* NaYS2 (sodium yttrium sulfide) (R3m): GGA-PBEsol calculated smallest direct gap 2.912 eV
* BeCdSn2SbAs3 (Cm), -3.6% biaxial strain in the (001) plane: GGA-PBEsol lowest optical phonon at the zone centre (negative if imaginary) 45.80 cm⁻¹
* Au2HfCl2Br4 (C2/m): GGA-PBEsol formation energy -0.89 eV/atom
* In2H2O2SeS (Pm): r²SCAN highest zone-centre vibration of the computed cell 3538 cm⁻¹, energy of mixing from InHOSe and InHOS in the P21/m structure 4.931 meV/atom
* BeMg3Se4 (I-42m): vdW-DF3-opt2 volume 23.8 Å³/atom
* GePtO4 (I41md): GGA-PBEsol lowest optical phonon at the zone centre (negative if imaginary) -31.71 cm⁻¹
* CsLaMo2O8 (P-3m1): BEEF-vdW shear modulus (Hill average) 10.22 GPa, Young's modulus (Hill average) 25.23 GPa, elastic constant C11 43.88 GPa, elastic constant C12 21.75 GPa, elastic constant C13 6.98 GPa
* NiAu (P4/nmm), under an applied pressure of 4 GPa: LDA+SOC density of states within about 0.2 eV of the Fermi level 1.131 states/eV per atom, largest spin moment on one atom 0.408 μB, largest orbital moment on one atom, in size 0.044 μB
* ZrTiO4Br4 (C2): MACE-MPA-0+D3(BJ) (machine-learned potential) shear modulus (Hill average) 11.01 GPa, Young's modulus (Hill average) 28.77 GPa, Poisson's ratio (Hill average) 0.307
* Ta3AgAu (I4mm): r²SCAN volume 17.5 Å³/atom
* Ta2Co3Ru3 (Fmmm): DFT-LDA formation energy -0.22 eV/atom
* Cd4SnSe5 (Imm2): GGA-PBEsol (remark: without LO-TO splitting) highest zone-center phonon 189 cm-1
* CsZnAs (C2/m), under an applied pressure of 2 GPa: PET-MAD-S 1.6+D3(BJ) (machine-learned potential) volume 29.3 Å³/atom
* VFe3 (Pm-3m), uniaxially strained by +1% along [111], zero transverse strain: DFT-LDA (remark: doubtful) density of states within about 0.2 eV of the Fermi level 1.363 states/eV per atom, mean Fermi velocity 2.572 10⁵ m/s, spin polarisation near the Fermi level -25.97 %, largest spin moment on one atom 1.617 μB
* AgInSiSe4 (I-4): r2SCAN+D3(BJ) hole mass (harmonic mean over directions) 1.071 m_e
* InSn (Pm-3m): r²SCAN density of states within about 0.2 eV of the Fermi level 0.523 states/eV per atom, mean Fermi velocity 13.32 10⁵ m/s